Calculations on a neutral Ga-on-Sb antisite defect (Ga_Sb) (site 2 of 6) in ordered In0.875Ga0.125Sb (space group Pmm2, No. 25) (32-atom host supercell) with DFT (r2SCAN) yield a computed gap between the highest occupied and lowest unoccupied levels of 0.000 eV. Calculations on BaMg2Ag2Ga2 (space group R-3m, No. 166) with r²SCAN+SOC yield a computed band gap of 0.00 eV.